DFT results

alpha-Al2O3 (space group R-3c, no. 167), zirconium-hydrogen pair (Zr_Al–H_i), charge -1, spin 1/2, about C1 symmetry, nucleus: Al with 6 O at 1.83 to 1.98 Å, 3.66 Å from the atom with the most spin
functional: HSE06
remark: the isotropic part lacks core polarization
isotropic ²⁷Al HFCC: 9.86 MHz
b(²⁷Al) = (A_∥ − A_iso)/2: 0.62 MHz

wurtzite AlN (space group P6_3mc, no. 186), lithium substitutional on aluminum (Li_Al), charge -1, spin 1/2, about C3v symmetry, nucleus: Al with 4 N at 1.87 to 1.91 Å, 1.89 Å from the atom with the most spin, mean of 3 alike
functional: PBEsol on HSE06 geometries
remark: the isotropic part lacks core polarization
isotropic ²⁷Al HFCC: -19.1 MHz
b(²⁷Al) = (A_∥ − A_iso)/2: 0.73 MHz